Sb$_2$Se$_2$Te (space group C2/m, #12)
functional: r²SCANh
remark: doubtful: it includes the strain energy of another functional's geometry
alloy formation enthalpy from the R$\bar{3}$m parent compounds Sb$_2$Te$_3$ and Sb$_2$Se$_3$: -5.158 meV atom⁻¹

AlHSiSr (space group P3m1, #156), (11$\bar{2}$0) facet, 4.2 Å slab
functional: DFT (PBEsol)
ionisation energy: 3.77 eV

Al$_2$PtRh (space group Cmmm, #65), neutral platinum-site vacancy, simulation box of 32 atoms
functional: DFT (PBEsol)
electronic density of states near the Fermi level (within about 0.4 eV): 0.318 states/eV per atom

Al$_4$NiPtRu$_2$ (space group P4mm, #99), (110) facet, 10.6 Å slab
functional: r2SCAN meta-GGA
electronic density of states near the Fermi level (within about 0.2 eV): 0.482 states/eV per atom

GePb$_3$Si$_3$Sn (space group Cm, #8)
functional: DFT (PBEsol)
mean atomic volume: 29.1 Å^3/atom

FeRuScTa (space group F$\bar{4}$3m, #216), (110) facet, 6.6 Å slab
functional: DFT-LDA
calculated bandgap: 0.00 eV

Rh$_5$SiTi$_2$ (space group Pbam, #55), tantalum incorporated on the titanium sublattice, 25% Ta-doped
functional: LAK
electronic density of states near the Fermi level (within about 0.4 eV): 0.318 states/eV per atom

ScZn$_2$Zr (space group P4/mmm, #123), (110) facet, 6.9 Å slab
functional: HSEsol+SOC
remark: doubtful: it includes the strain energy of another functional's geometry
surface energy: 1.74 J/m2